Calculated properties

Task: estimate the HSE result for strontium sulphate [Cmcm, No. 63].
Answer: magnetization M 0.0 μ_B/atom

Q: What does r2SCAN+U give for the cesium manganese vanadium oxide Cs₃Mn₃V₄O₁₆ [P1̄, No. 2] (remark: the magnetic order is undecided)?
A: The magnetization M is 0.5 μ_B/atom.

Q: What does r²SCAN give for the zirconium palladium silicide ZrPdSi [Pnma, No. 62]?
A: The magnetization M is 0.0 μ_B/atom.

Q: What does GGA-PBE give for Sc₄Ni₃Al₅ intermetallic [Pm, No. 6]?
A: The magnetization M is 0.0 μ_B/atom.

Q: What does r²SCAN give for AlScSi₂O₇ [C2, No. 5]?
A: The magnetization M is 0.0 μ_B/atom.

Task: estimate the GGA-PBE result for ordered Rb₀.₅Na₀.₅GdO₂ [Cmcm, No. 63].
Answer: magnetization M 0.0 μ_B/atom

Task: estimate the GGA-PBE result for Ta2B2Sb [P4/mbm].
Answer: magnetization M 0.0 μ_B/atom

Q: What does optB86b-vdW give for P₂OSI₆ [P1, No. 1]?
A: The magnetization M is 0.0 μ_B/atom.

Q: What does r²SCAN give for ZnPb₂TeO₆ [R3̄, No. 148]?
A: The magnetization M is 0.0 μ_B/atom.

Q: What does GGA-PBEsol give for the lanthanum iridium boride LaIr₃B₂ [P6/mmm, No. 191]?
A: The magnetization M is 0.0 μ_B/atom.

Task: estimate the r2SCAN+rVV10 result for PtBaRa₂Po₂ [P3̄m1, No. 164].
Answer: magnetization M 0.0 μ_B/atom

Task: estimate the r²SCAN result for the erbium scandium arsenide Er₆Sc₂As₇ [Fm3̄m, No. 225] (remark: 4f moments left out).
Answer: magnetization M 0.0 μ_B/atom

Q: What does HSE06+D3 give for Pd₂TeS₆ [P1̄, No. 2]?
A: The magnetization M is 0.0 μ_B/atom.

Q: What does r2SCAN+rVV10 give for the cesium mercury chloride Cs₃HgCl₅ [P222₁, No. 17]?
A: The magnetization M is 0.0 μ_B/atom.

Q: What does GGA-PBE give for YCu2BS4 [I-42m]?
A: The magnetization M is 0.0 μ_B/atom.

Task: estimate the r2SCAN+rVV10 result for CsCuZrTe3 [P2/m].
Answer: magnetization M 0.0 μ_B/atom